Simulation summary

YSc3Rh4Te4 (space group P-43m, No. 215) was studied in PBEsol, where its mixing energy relative to ScRhTe and YRhTe in the F-43m structure equals 8.18 meV/atom, its Voigt–Reuss–Hill shear modulus equals 52.61 GPa, its VRH Young's modulus equals 137.7 GPa, its highest Γ-point phonon frequency of the simulation cell equals 242.7 cm^-1, its νH equals 0.309 and its isotropic aggregate VP equals 4.982 km s⁻¹.
YScRh2Te2 (space group P-4m2) was studied in RPA@r²SCAN (remark: doubtful: the result may have an error that comes from the set-up or the analysis), where its mixing energy relative to ScRhTe and YRhTe in the F-43m structure equals 30.70 meV/atom.